Compound  Space group  System  experiment  Method  Remark  Result
Ga2TeSe  R-3m, No. 166  biaxially strained by -1% in the (11-20) plane  -  GGA-PBEsol  -  atomic volume 22.0 Å³ per atom
LiZnP  F-43m, No. 216  +1% uniaxial strain parallel to [001]  unstrained LiZnP (F-43m): band gap = 2.04 eV (direct)  HSE06@PBE  -  theoretical E_gap 1.89 eV
ThTiB4  Cmmm, No. 65  -  -  r²SCAN  -  mass per unit volume 7.826 g/cm³; mean nearest-neighbour distance 2.073 Å; unit-cell parameter a 7.594 Å; b-axis lattice constant 9.727 Å; c-axis lattice parameter 3.713 Å; ⟨dNN⟩ (Ti site, 11-fold coordination) 2.437 Å
Sn3Si3N8  C2  -  -  SevenNet-0 (machine-learned potential)  without LO-TO splitting  highest phonon wavenumber at q = 0 (without LO–TO splitting) 873 cm^-1